Calculated properties

Q: What does r²SCAN+rVV10 give for Fe substituting for Cd in chalcopyrite CdSnAs2 (I-42d) (1 in 8)?
A: The theoretical occupied-unoccupied gap is 0.000 eV.

Task: estimate the HSE06 result for a Hg(Ag) center in LiAgAl2Se4 (I-42m, tetragonal) (1 in 5) (remark: doubtful: a missing or small moment may come from starting with too little spin, or none).
Answer: theoretical occupied-unoccupied gap 0.000 eV

Task: estimate the LMBJ result for a neutral W(i) center in Zr3WN6 (Cmc21, orthorhombic) (40-atom cell).
Answer: theoretical occupied-unoccupied gap 0.000 eV

Task: estimate the OFR2 result for a Sn(In) center (site 1 of 5) in In5Al2Sb7 (Cm, monoclinic) (1 in 15).
Answer: theoretical occupied-unoccupied gap 0.000 eV

Q: What does M06-SX give for NaLi2CrO4 (I-42m, tetragonal)?
A: The theoretical occupied-unoccupied gap is 2.821 eV and the highest spin moment of any atom is 1.032 Bohr magnetons.

Q: What does HSE06 give for a neutral Bi(i) center in Na3Ba3SbBi2 (P31m, trigonal) (27-atom cell)?
A: The theoretical occupied-unoccupied gap is 0.195 eV and the highest spin moment of any atom is 0.163 Bohr magnetons.

Task: estimate the HSE06 result for a Te(As) center (site 1 of 3) in Al5NAs3Sb (Cm, monoclinic) (1 in 18).
Answer: theoretical occupied-unoccupied gap 0.000 eV

Task: estimate the r²SCAN0 result for stannite-type Cu2ZnGeSe4.
Answer: theoretical occupied-unoccupied gap 1.856 eV

Task: estimate the HSE06+D3(BJ) result for an As(Se) center in TeSeF (P-1, triclinic) (1 in 12).
Answer: theoretical occupied-unoccupied gap 0.000 eV

Task: estimate the LDA result for Ga5As4Sb (I-4m2).
Answer: theoretical occupied-unoccupied gap 0.000 eV

Task: estimate the PBEsol result for a neutral V(P) center (next to 2 Os and 2 P) in α-OsP4 (30-atom cell) (remark: doubtful: the moment doesn't fit the electron count, so bands are partly filled on this k-mesh).
Answer: theoretical occupied-unoccupied gap 0.000 eV

Q: What does PBEsol give for S substituting for N (site 2 of 2) in In2NP (Pmm2) (1 in 6)?
A: The theoretical occupied-unoccupied gap is 0.000 eV.